Task: estimate the r2SCAN result for CaPd2GeSi [I4mm].
Answer: DOS within ~0.2 eV of E_F 0.496 states/eV per atom, ħω_p (directional average) 5.376 eV, Drude ħω_p (ab-plane component) 5.223 eV, c-axis unscreened plasma energy 5.671 eV, product of resistivity and electron mean free path, averaged over directions 11.08 10⁻¹⁶ Ω m² and basal-plane ρλ 10.80 10⁻¹⁶ Ω m²

Q: What does LDA give for Ti2NiAu [P4mm, no. 99] (biaxially strained by +2.4% in the (100) plane, cell otherwise fixed)?
A: The DOS within ~0.2 eV of E_F is 0.741 states/eV per atom, the ⟨v_F⟩ is 2.927 10⁵ m/s, the total energy per atom referenced to zero strain is 18.90 meV/atom and the half-trace of the in-plane stress tensor (compression negative) is 8.471 GPa.

Task: estimate the HSE06 result for Zr2V2CN3 [Pm, no. 6].
Answer: DOS within ~0.2 eV of E_F 0.214 states/eV per atom

Q: What does LDA give for VRu3 [Pm-3m, no. 221]?
A: The DOS within ~0.2 eV of E_F is 1.110 states/eV per atom and the ⟨v_F⟩ is 4.487 10⁵ m/s.

Task: estimate the AM05 result for Al4NAs3 [Amm2, no. 38] (remark: doubtful: the average over energy may be far from the value at the Fermi level itself, and can even change the other way).
Answer: DOS within ~0.2 eV of E_F 0.111 states/eV per atom

Task: estimate the PBEsol result for Cu [R-3m].
Answer: DOS within ~0.2 eV of E_F 0.300 states/eV per atom, ⟨v_F⟩ 10.23 10⁵ m/s, G_H 58.39 GPa, VRH-averaged elastic modulus E 156.8 GPa, total energy with respect to the face-centered cubic phase 5.68 meV/atom and ν_VRH 0.343
When Cu (Fm-3m) is measured, the shear modulus is 46 GPa (99.90% pure) and the Poisson's ratio is 0.36 (>99.95% purity). When Cu (phase not stated) is measured, the Young's modulus is 121 GPa (75 K, storage modulus, DMA reference material).

Task: estimate the sX-LDA result for HfZr2Cu [P4/mmm] (+1.6% biaxial strain in the (001) plane).
Answer: DOS within ~0.2 eV of E_F 0.846 states/eV per atom and ⟨v_F⟩ 3.283 10⁵ m/s

Q: What does HSE06 give for Li6InSn [P-6m2, no. 187] (in the unit cell of Mg6InSn)?
A: The DOS within ~0.2 eV of E_F is 0.405 states/eV per atom.

Q: What does PBEsol give for Hf3Te2 [I4/mmm]?
A: The DOS within ~0.2 eV of E_F is 0.508 states/eV per atom.

Task: estimate the PBEsol result for In4N3Sb [Pmm2, no. 25].
Answer: DOS within ~0.2 eV of E_F 0.173 states/eV per atom

Q: What does HISS give for NiZn3 [I4/mmm, no. 139]?
A: The DOS within ~0.2 eV of E_F is 0.185 states/eV per atom and the ⟨v_F⟩ is 11.38 10⁵ m/s.

Q: What does PBEsol give for BaCuZnGa2 [I-4m2, no. 119]?
A: The DOS within ~0.2 eV of E_F is 0.633 states/eV per atom, the ħω_p (directional average) is 4.815 eV, the Drude ħω_p (ab-plane component) is 4.686 eV, the c-axis unscreened plasma energy is 5.063 eV, the product of resistivity and electron mean free path, averaged over directions is 13.15 10⁻¹⁶ Ω m² and the basal-plane ρλ is 12.63 10⁻¹⁶ Ω m².

Task: estimate the HSE06 result for Y2CrN [R-3m, no. 166].
Answer: DOS within ~0.2 eV of E_F 0.311 states/eV per atom, near-E_F spin polarization 15.03 %, G_H 41.53 GPa, VRH-averaged elastic modulus E 103.0 GPa, elastic tensor component C11 164.5 GPa and elastic tensor component C12 44.12 GPa

Q: What does HSE06 give for ZrAl2Ge [I4/mmm, no. 139]?
A: The DOS within ~0.2 eV of E_F is 0.306 states/eV per atom and the ⟨v_F⟩ is 6.622 10⁵ m/s.

Task: estimate the LDA result for V4GaGe [P4/mmm].
Answer: DOS within ~0.2 eV of E_F 0.742 states/eV per atom

Q: What does PBEsol give for β-TiCu3 (-1% uniaxial deformation along [100])?
A: The DOS within ~0.2 eV of E_F is 0.645 states/eV per atom, the total energy per atom referenced to zero strain is 0.945 meV/atom and the σ_uniaxial (tensile > 0) is -2.536 GPa.

Q: What does HSE06 give for Nb2CrCu [Fm-3m, no. 225]?
A: The DOS within ~0.2 eV of E_F is 0.568 states/eV per atom.

Q: What does HSEsol give for HfAg5 [P4/mmm, no. 123] (+1% (001) biaxial strain)?
A: The DOS within ~0.2 eV of E_F is 0.453 states/eV per atom and the half-trace of the in-plane stress tensor (compression negative) is 0.956 GPa.

Q: What does LDA give for Rb2NaCaF6 [Fm-3m] (at 3 GPa) (remark: doubtful: a missing or small moment may come from starting with too little spin, or none)?
A: The DOS within ~0.2 eV of E_F is 1.880 states/eV per atom.

Q: What does LAK give for niobium gallium carbide [R3m, no. 160]?
A: The DOS within ~0.2 eV of E_F is 0.373 states/eV per atom and the ⟨v_F⟩ is 5.060 10⁵ m/s.

Task: estimate the optB88-vdW result for TiCrRu5Ir [Amm2, no. 38].
Answer: DOS within ~0.2 eV of E_F 1.085 states/eV per atom

Q: What does TASK give for PdNiGe [P4/nmm, no. 129] (+1% uniaxial deformation along [110])?
A: The DOS within ~0.2 eV of E_F is 0.152 states/eV per atom.

Task: estimate the HSE06 result for SnSi4Ge2C [Pm, no. 6] (+1% (001) biaxial strain).
Answer: DOS within ~0.2 eV of E_F 0.065 states/eV per atom, total energy per atom referenced to zero strain 2.363 meV/atom and half-trace of the in-plane stress tensor (compression negative) 1.929 GPa

Task: estimate the LDA result for Ni3Ge [I4/mmm].
Answer: DOS within ~0.2 eV of E_F 0.666 states/eV per atom and ⟨v_F⟩ 3.634 10⁵ m/s

Task: estimate the r2SCAN+SOC result for Ag5In [R32].
Answer: DOS within ~0.2 eV of E_F 0.250 states/eV per atom

Task: estimate the r2SCAN+D3(BJ)+SOC result for Zr6AuSn [Pm-3, no. 200].
Answer: DOS within ~0.2 eV of E_F 0.525 states/eV per atom

Q: What does PBEsol give for RuCuAl [P-3m1]?
A: The DOS within ~0.2 eV of E_F is 0.594 states/eV per atom, the G_H is 81.45 GPa, the VRH-averaged elastic modulus E is 214.6 GPa, the elastic tensor component C11 is 338.1 GPa, the elastic tensor component C12 is 136.0 GPa and the elastic tensor component C13 is 105.4 GPa.

Q: What does r2SCAN give for NaTlTe2 [R-3m, no. 166]?
A: The DOS within ~0.2 eV of E_F is 0.409 states/eV per atom and the ⟨v_F⟩ is 3.296 10⁵ m/s.

Task: estimate the HSE06 result for Zn2LaInSi [I4mm].
Answer: DOS within ~0.2 eV of E_F 0.269 states/eV per atom

Task: estimate the HSE06 result for Sc2SeS [P63/mmc].
Answer: DOS within ~0.2 eV of E_F 0.265 states/eV per atom and total energy with respect to the R3m structure -23.31 meV/atom

Task: estimate the HSE06 result for molybdenum diphosphide [C2/m, no. 12] (under 12 GPa pressure).
Answer: DOS within ~0.2 eV of E_F 0.105 states/eV per atom

Task: estimate the TM result for AuPbAs [P3m1, no. 156] (in the unit cell of AuSnAs).
Answer: DOS within ~0.2 eV of E_F 0.449 states/eV per atom and ⟨v_F⟩ 9.954 10⁵ m/s